Q: What does r²SCAN+rVV10 give for an O atom (in H2O, which has no bond to the surface; bonded to 2 H; accepting an H bond from N, donating an H bond to O) of reacted H2O2 (split into O (on Ti) and H2O (with no bond to the surface)) on TiN(111) with a complete NH monolayer at the would-be N positions (at a coverage of 1.08/nm²) (remark: an idealized termination; other products may be lower)?
A: The shortest O-H bond distance is 0.96 Å, the O-H bond length (max) is 0.99 Å, the acceptor···H separation in the H bond accepted from N–H is 2.23 Å, the H···A contact length of the donated hydrogen bond (A = O) is 1.72 Å and the height along the surface normal, measured from the adsorbate-free slab's topmost heavy atom is 2.7 Å.

Task: estimate the r2SCAN result for a Zn atom (neighbours O at 1.92, 1.92 and 1.94 Å; H at 1.80 Å; nearest metal Ga at 2.80 Å; 1.8 Å from the defect) at an O vacancy holding one H (charge 0; as H on metal; the missing O was bonded to 1 Ga and 2 Zn; nearest metals Ga at 1.6 Å, Zn at 1.9 Å, Zn at 1.9 Å, Zn at 2.9 Å and Ga at 3.2 Å) in Ga-Zn-O in the amorphous phase (Ga:Zn at. ratio 1:5) (remark: a learned potential made the glass; it may ionize in a larger cell; this form is never the stable one in HSE06).
Answer: s contribution to the local spin moment in the PAW sphere 0.011 electrons, l = 1 projected spin population in the atom's PAW augmentation sphere 0.020 electrons and spin-up minus spin-down d occupation in the atom's PAW sphere 0.010 electrons

Q: What does rev-vdW-DF2 give for the splitting of adsorbed H2 into 2 adsorbed hydrogen atoms on the rhodium (111) surface carrying 4.0 CHC species per square nanometer (A = 1.01 nm²) (remark: not checked against measurements; the surface itself rearranges; an adsorbed state may be short-lived)?
A: The reaction energy E_rxn, non-interacting separate adsorbates is -0.79 eV.

Q: What does PBEsol give for Sr-Si co-doped wurtzite AlN with 4.17% Sr and 4.17% Si on the cation sites (no applied stress, one quasirandom Al44Sr2Si2N48 supercell, single-domain homogeneous reversal by way of the h-BN-type structure) (remark: the same calculation in r2SCAN+rVV10 missed its lab check; real films switch at far lower fields)?
A: The forward-switching intrinsic E_c, from the steepest gradient of the energy–polarization path is 31.0 MV/cm and the backward-switching intrinsic E_c, from the steepest gradient of the energy–polarization path is 31.8 MV/cm.

Q: What does BEEF-vdW on rev-vdW-DF2 geometries give for an ordered monolayer of the carboxylic acid C11H5F17O2 (R-COOH → RCOO* + ½ H2, R = 1H,1H,2H,2H-perfluorodecyl) on clean Nb(110) (coverage 2.61 molecules nm⁻², 1 per surface cell) (remark: not checked against measurements)?
A: The work function Φ of the uncoated substrate is 4.69 eV.

Q: What does TASK on r²SCAN+rVV10 geometries give for a zero-bias junction of FE HfO2(001) (Pca2_1) with Ti-terminated TiN(111) on both sides (8 cation planes thick, rock-salt TiN strained to fit the film, abrupt single-domain model, polarization counted from cubic fluorite, with 1/2 O removed and 1/2 F added for each outermost cation at its top interface, polarized away from the top interface) (remark: the same calculation in HSE06 missed its lab check)?
A: The electron barrier height for polarization directed away from the interface is 1.71 eV, the electron barrier height for polarization directed toward the interface is 1.66 eV, the hole barrier height for polarization directed away from the interface is 4.13 eV and the hole Schottky barrier height with polarization pointing toward the interface is 4.18 eV.

Task: estimate the r²SCAN on r²SCAN+rVV10 geometries result for a surface Hf atom (bonded to 6 O; 0.9 Å below the adsorbate-free surface's top heavy atom) beside reacted AlMe2(OiPr) (split into C4H10AlO (on Hf and O) and CH3 (on Hf)) on bare m-HfO2(001) surface (at a coverage of 0.95/nm²) (remark: the surface is metastable, as it has a lower form; other products may be lower).
Answer: Bader charge on Hf in the ground state 2.61 e and Bader charge on core-ionised Hf, counting the hole's positive charge 2.74 e

Q: What does r2SCAN give for rutile GeO2 (P42/mnm) with W at 4.17% of the Ge positions and a dopant density of 1.5 × 10²¹ /cm³ (periodic neutral dopants, r2SCAN lattice of the undoped material, dopant site symmetry mmm, SOC not included) (remark: not checked against measurements; another form is close in energy, and other methods may prefer it; dopant states pin the Fermi level, so the carrier count is an estimate)?
A: The calculated mean energy of the majority-spin W d level in the gap above the valence band edge is 1.69 eV, the calculated E_d,min − E_V for the majority-spin W d level in the gap is 1.68 eV, the calculated E_top of the majority-spin W d gap level − E_VBM is 1.70 eV, the occupancy of the majority-spin W d-like gap state is 100 % and the percentage of the majority-spin W d level in the gap residing on W is 77 %.

Q: What does ωB97M-V//ωB97X-D3(BJ) give for gas-phase ligand exchange between Si(CH2CH3)3(CH3) and Zn(C2H5)2 to form Si(CH2CH3)4 and Zn(C2H5)(CH3) (remark: not checked against measurements)?
A: The ΔH_r(T = 298 K) is -11.3 kJ mol⁻¹, the ΔG of reaction at 100 °C and 1 bar is -7.8 kJ mol⁻¹, the ΔG of reaction at 200 °C and 1 bar is -6.7 kJ mol⁻¹, the ΔG of reaction at 300 °C and 1 bar is -5.5 kJ mol⁻¹ and the ΔG of reaction at 400 °C and 1 bar is -4.3 kJ mol⁻¹.

Q: What does rev-vdW-DF2 give for the reaction CoCp2* → Co(Cp)* + (Cp)* on Co/Si-terminated CoSi(100) precovered with 1.9 (Cp) per nm² (A = 1.56 nm²) (remark: this method missed its lab check on clean surfaces' barriers; a lower path may have been missed; DFT didn't follow the whole path)?
A: The intrinsic activation energy of the surface step, from the adsorbed reactant is 1.74 eV and the saddle-point energy with respect to the gaseous reactant is 0.34 eV.

Task: estimate the optB86b-vdW on r²SCAN geometries result for a Ni dopant on a Ta site in hexagonal B2Ta (P6/mmm) (remark: not checked against measurements).
Answer: solution energy of Ni relative to bulk Ni and bulk Ta 1.19 eV

Q: What does HSE06 give for a pair made of a La dopant on a Zr site and a Ta dopant on a Zr site in monoclinic O2Zr (P2_1/c) (charge -1, spin 1/2, about C1 symmetry, nucleus: O with 3 Zr at 2.09 to 2.36 Å, 1 Ta at 2.23 Å and 1 O at 2.39 Å, 2.23 Å from the atom with the most spin)?
A: The isotropic part of the ¹⁷O hyperfine tensor is 0.29 MHz, the ¹⁷O anisotropic HFCC A_aniso (A∥ = A_iso + 2A_aniso) is -3.29 MHz, the atomic spin population (Voronoi partitioning) is 0.035 electrons and the local p-channel spin population (PAW-sphere projection) is 0.005 electrons.

Q: What does PBEsol give for the band of the bend of OH bonded to Si (mixed with the Si-O stretch of OH bonded to Si; motion of the slab's own bonds; the 3rd highest in wavenumber of 3 such; one mode per cell) at the reacting site after the step O-Ru(C5H5)(CO)2* + H2O → O-Ru(OH)(CO)2* + CpH (earlier: RuCpEt(CO)2 binds at O-H and loses Et as C2H6) on low-cristobalite SiO2(101) (single-silanol coverage: 4.9 nm⁻²) (simulation cell of 1.6 nm²) (remark: such values missed their lab check in r2SCAN+rVV10; the product may have lower forms)?
A: The harmonic frequency is 976 cm-1.

Q: What does RPBE on rescaled r²SCAN geometries give for a freestanding 1.3-nm-diameter nanowire oriented along the [111] direction of cubic RhSi (P2_13) (84 atoms/cell, cell formula Rh42Si42, 300 K, I ∥ wire axis) (remark: not checked against measurements; partly reconstructed from the ideal cut)?
A: The ballistic conductance for a Fermi level shift of -0.2 eV is 1.41 G₀, the ballistic conductance for a Fermi level shift of -0.1 eV is 1.74 G₀, the ballistic conductance for a Fermi level shift of +0.1 eV is 1.88 G₀ and the ballistic conductance for a Fermi level shift of +0.2 eV is 1.75 G₀.

Q: What does r²SCAN+rVV10 give for the reaction Hf-O + NH3 → Hf-NH2 + H-O of one molecule with one Hf-O bond in amorphous phase of Hf2Si2O5N2 (one reaction site selected for a low transition state, bond length 2.24 Å, 6 O on the attacked Hf, 1 Si and 2 Hf on the leaving O, angles to that bond at O of 98° and 142°) (remark: a learned potential made the glass; other bonds change too; includes a lasting rearrangement of the glass)?
A: The ZPVE contribution to the reactant-complex energy (w.r.t. the infinitely separated molecule and glass) is 0.13 eV, the zero-point correction to E_TS, with the free gas and the empty glass as reference is 0.00 eV and the ZPVE contribution to the reaction energy ΔE_r (w.r.t. the gas-phase reactant and guest-free glass) is 0.11 eV.

Q: What does HISS give for a-In-Mg-Zn-O (In:Mg:Zn = 3:1:2) containing an H_i defect (remark: a learned potential made the glass; not checked against measurements; some of its traps are shallow in r2SCAN, and may ionise in a larger cell)?
A: The σ of ε(+1/-1) over sites is 0.29 eV and the std. dev. of ε(+1/-1) across sites, each charge state taken after any hop to lower energy is 0.30 eV.